formula, space group, system, theory, remark, energy of cleavage [J/m²]
C2N2H5Cl, Cmc21, "2D sheet, 3L", HSE06+D3, -, 0.29
Tl2ReBr6, C2/m, "2D sheet, 2L", rVV10, not the ground state, 0.30
SiSTe, P21/c, "sheet, 1 layer", r²SCAN+D3(BJ), -, 0.22
LaTlI, P-3m1, "2D sheet, layer number N = 1", HSE06+D3, -, 0.15